Computed values

[DD-RSH-CAM] monoclinic BiSbTe3 (#10), point defect In_Bi, ordered alloy: d_min(In–Te), q = 0 = 2.95 Å, displacement of In from the lattice site in charge state 0 = 0.05 Å